First-principles data

According to HSE, a neutral cesium vacancy (14-fold site) in Cs$_{2}$Sr$_{2}$AsSb in P4mm (cell size N$_{atoms}$ = 24) (remark: doubtful: the k-mesh, or the interpolation on it, may be too coarse) has a calculated widest gap in the density of states around E$_{F}$ of 1.526 eV.
According to GGA-PBEsol, a (110) film of WRh (approx. thickness: 8 Å, orientation: {100} (parent cubic basis), substitution: Co for outermost Rh) has an electronic density of states near the Fermi level (within about 0.2 eV) of 1.147 states/eV per atom, a spin polarisation in the vicinity of the Fermi level of -20.90 % and a maximum atom-resolved spin moment of 0.738 μB.